Computed values

We ran r2SCAN+rVV10 on r2SCAN geometries on the recoil ejection of Cl from the surface of initially bare Si(100), with buckled dimers (p(2×2)), then modified (added Cl: 5.1 per nm²) (kick along the outward normal to the Cl atom, which has 1 Cl-Si bond to the surface and is outermost, 1.18 nm² cell at 0 K) (remark: the same calculation in r2SCAN missed its lab check on differences between elements' cohesive energies) and found that its E_removal (neutral Cl to infinite separation, unrelaxed) is 4.18 eV.